DFT results

We ran PBE on PdPt3Ge2Si2 in Pm and found that its density of states within about 0.4 eV of the Fermi energy is 0.273 states/eV per atom and its energy relative to the composition-weighted average of Pd₂GeSi and Pt₂GeSi in their Pmn21 forms is -12.74 meV/atom. Experiment gives the (001) surface of MgO (Fm-3m) a surface energy of 1.2 J/m² (rock-salt, (001) face). We ran rigid-ion Morse (force field) on the (001) surface of MgO (magnesium oxide) (d_slab = 6.3 Å) and found that its surface energy per unit area is 1.11 J/m². When permingeatite (Cu₃SbSe₄) is calculated with r2SCAN, the density of states within about 0.2 eV of the Fermi energy is 0.330 states/eV per atom. When a two-dimensional crystal of In₂Al₃GaSe₄S₂ is calculated with PBE, the ionization potential (IP) is 5.97 eV.